Hf₂TiS₃ (space group P6̄2c); r2SCAN; ρ_calc 8.421 g/cm³; avg. NN distance rNN 2.565 Å; cell length a 5.825 Å; lattice constant c 6.725 Å; mean bond length at the Ti site for 6-fold coordination 2.561 Å; mean bond length at the Hf site for 6-fold coordination 2.572 Å